DFT results

PET-OMat-S (machine-learned potential) run on CoCuAl4 (P3m1), Cu_{Al}⁰ center (next to 6 Al, 3 Co and 3 Cu), pure-element reservoirs, 24-atom supercell finished: E_form = 0.55 eV
optPBE-vdW run on Ge5Si2C (Cmm2), V_{Ge}⁰ center (site 3 of 3), pure-element reservoirs, 32-atom supercell (remark: doubtful: it includes the strain energy of another functional's geometry) finished: E_form = 0.96 eV
r2SCAN+D3(BJ) run on Rb2P3 (Fmmm), V_{P}⁰ center (site 2 of 2), P-rich limit, 30-atom supercell finished: E_form = 1.85 eV
r2SCAN run on Sr8ZnBi5 (I-4), neutral Bi vacancy (site 1 of 2), 28-atom cell, from the pure elements finished: E_form = 2.68 eV